Calculations on a Si atom (in I3Si; bonded to 3 I, and to O of the surface) of reacted SiI4 (split into I3Si (on O) and I (with no bond to the surface)) on amorphous Al2O3 with 7.2 OH groups/nm² (coverage 0.90 per nm²) with r²SCAN+rVV10 (remark: one small patch, and a learned potential made the glass; the surface is metastable, as it has a lower form; other products may be lower) yield a shortest bond length Si-I of 2.41 Å, a longest bond length Si-I of 2.45 Å, a bond length Si-O (to the surface) of 1.68 Å and a height above the adsorbate-free surface's top heavy atom of 0.9 Å.